Calculated properties

Compound, Symmetry, Case, Functional, Remark, Result
Sr₂ScFe₃O₉, "P3̄m1, No. 164", on the lattice of Sr2LaFe3O9, DFT-PBEsol, -, density of states within about 0.4 eV of the Fermi energy 0.359 states/eV per atom; spin polarization P close to the Fermi level -54.63 %; highest spin magnetic moment among all atomic sites 2.753 μ_B
Hf₅ZrSe₈, "P1, No. 1", +0.5% uniaxial strain along [001], MVS, -, density of states within about 0.4 eV of the Fermi energy 0.441 states/eV per atom
Cs₂Li₂HfS₄, "C222, No. 21", -, r²SCANh, -, calculated electronic band gap 4.12 eV
Ge₃AsO₄F₃, "R3, No. 146", at 4 GPa, DFT-HSE06, -, "calculated direct gap Eg,dir 4.862 eV"
CrAg4, P-1, on the lattice of CrPt4, BEEF-vdW, -, magnetic moment 0.00 Bohr magnetons per atom
MgZn₄SSe₄, "R3m, No. 160", -, DFT-HSE06, -, calculated electronic band gap 2.60 eV
Sn3Si3N8, Pm, -, PBEsol+D3(BJ), doubtful, directionally averaged hole effective mass (harmonic mean) 2.277 m0
PtPd2Zn6, C2/m, -, r²SCAN+SOC, -, density of states within about 0.2 eV of the Fermi energy 0.240 states/eV per atom
PdNiSi, "P4/nmm, No. 129", -, r²SCAN+rVV10, -, cell volume per atom 12.5 Å³/atom
Lu₆TaO₁₂, "R3̄, No. 148", -, DFT-r2SCAN, -, density of states within about 0.4 eV of the Fermi energy 0.469 states/eV per atom
MgScNO, "Pbcm, No. 57", at 3 GPa, TASK, -, "calculated direct gap Eg,dir 2.393 eV"
Y2GeCl2, R-3m, -, HSE06+D3(BJ), -, calculated electronic band gap 0.53 eV
SrPbZn₂Cl₈, "I4̄, No. 82", -, PET-OMat-S (machine-learned potential), -, stiffness matrix element C44 9.50 GPa; VRH Poisson's ratio 0.348; polycrystalline longitudinal sound velocity 3.573 km/s; transverse acoustic velocity vT in polycrystalline form 1.725 km/s; elastic Debye temperature θD 194.1 K
Ge₂Bi₂S₅, "P3̄m1, No. 164", -, r²SCAN+rVV10, -, directionally averaged hole effective mass (harmonic mean) 0.360 m0; median energy of optical excitations 2.882 eV
Ca6SnSiO2, P4/mmm, "+2.4% biaxial strain in the (110) plane, other dimensions held", DFT-HSE06, -, "calculated direct gap Eg,dir 0.361 eV"
NbS, "P6̄m2, No. 187", +1.5% uniaxial strain along [1-100], SCAN+rVV10, -, calculated electronic band gap 0.00 eV
MoPtAgAl, "F4̄3m, No. 216", -, LDA (VWN), -, density of states within about 0.2 eV of the Fermi energy 1.227 states/eV per atom; ⟨vF⟩ 2.056 10⁵ m/s; spin polarization P close to the Fermi level 17.66 %; highest spin magnetic moment among all atomic sites 0.580 μ_B
KBa₂O₆I, "Fm3̄m, No. 225", -, WC, -, cell volume per atom 16.2 Å³/atom
TiMnFePt, "Pmmm, No. 47", -, DFT (LDA), -, calculated electronic band gap 0.00 eV
AgCu₂AsTe₄, "I4̄2m, No. 121", -, PET-MAD-S 1.6 (machine-learned potential), without LO-TO splitting, ω_max(Γ) 188 cm^-1
MnPt2Pd8, C2/m, spins ferromagnetic, DFT-PBEsol, -, magnetic moment 0.42 Bohr magnetons per atom
ZnSiN₂, "R3̄m, No. 166", -, rSCAN, -, density of states within about 0.2 eV of the Fermi energy 0.167 states/eV per atom; ⟨vF⟩ 2.348 10⁵ m/s
Co₅Ni₄, "I4/mmm, No. 139", -, BEEF-vdW, -, density of states within about 0.2 eV of the Fermi energy 1.002 states/eV per atom; spin polarization P close to the Fermi level -71.44 %; highest spin magnetic moment among all atomic sites 1.660 μ_B
EuNiSnGe2, I4mm, -, rMS-RPBEl, -, magnetic moment 1.37 Bohr magnetons per atom